{"compound": "Ti3AlYCa3O12", "space_group": "P1", "system": "(001) surface", "method": "r2SCAN", "specific surface energy [J/m2]": 1.37}
{"compound": "BaCaGa4O8", "space_group": "Imm2", "method": "r2SCAN", "ρ_calc [g/cm^3]": 4.96, "decomposition energy ΔE_d (compound minus competing phases) [meV atom⁻¹]": -8, "atomisation energy per atom [eV/atom]": 5.16}
{"compound": "Rb3Y2As3O12", "space_group": "R-3c", "method": "r2SCAN", "ρ_calc [g/cm^3]": 4.05, "decomposition energy ΔE_d (compound minus competing phases) [meV atom⁻¹]": 35, "atomisation energy per atom [eV/atom]": 4.96}
{"compound": "BiTlCd4As4", "space_group": "P2/m", "method": "r2SCAN", "modulus of rigidity (G) [GPa]": 25, "tensile modulus [GPa]": 63}